DFT results

With optPBE-vdW, we obtain for Rb3CsI8 (space group Cm, monoclinic) (remark: doubtful) a mh* (harmonic average over directions) of 0.359 m_e. With r2SCAN+SOC, we obtain for GaTaF6 (space group Fm-3m, cubic) a formation enthalpy of -3.03 eV/atom. With HSEsol, we obtain for ZrS2 (space group P21/m) a V/N of 19.7 Å³ per atom. Calculations on ZnMnIn2F6 (space group Fm-3m, cubic) (+2% biaxial strain in the (110) plane, other dimensions held) with r2SCAN+rVV10 yield a magnetization M of 0.50 μ_B/atom.